DFT results

| Formula | Symmetry | Case | Functional | Remark | Surface energy [J/m2] |
|---|---|---|---|---|---|
| NbSrO3 | R-3c, #167 | (11-20) slab, thickness t = 8.5 Å | GGA-PBEsol | - | 1.4 |
| La5SiTe4 | I4/m | (001) surface, 12.7 Å film | r²SCAN+SOC | doubtful: it includes the strain energy of another functional's geometry | 0.5 |
| Al3Ti2 | I4/mmm, #139 | (100) slab, thickness t = 4.2 Å | GGA-PBEsol | - | 1.7 |
| Ba2SrS3 | P-3m1 | (10-10) surface, 7.6 Å film | HSE | - | 0.9 |
| W3Ta4Ti4 | C2/m, #12 | (100) slab, thickness t = 14.4 Å | r²SCAN | - | 2.2 |
| Rh2Ir | I41/amd, #141 | (001) slab, thickness t = 17.1 Å | optB88-vdW | doubtful: it includes the strain energy of another functional's geometry | 3.1 |
| Ti6N5 | C2/m, #12 | (110) slab, thickness t = 4.3 Å | PET-MAD-S 1.6 (machine-learned potential) | - | 2.9 |
| La4SbSe2S | Imma, #74 | (110) slab, thickness t = 6.1 Å | r²SCAN | - | 0.5 |